Calculated properties

When a SrZn2P2(10-11) [P-3m1]/GaAs(100) [F-43m] heterostructure, coincidence cell 3 is calculated with r²SCAN+rVV10 with HSE06 band edges, the valence band lineup (SrZn2P2 measured from GaAs) is -0.0688 eV and the conduction band lineup (SrZn2P2 measured from GaAs) is 0.0708 eV. When TbZn(110) [Pm-3m]/V8N(100) [P4_2/mnm] is calculated with r²SCAN+rVV10, the interface separation energy is 3.56 J/m2, the shortest distance across the interface is 2.61 angstrom and the contact potential difference (CPD) is -1.22 eV.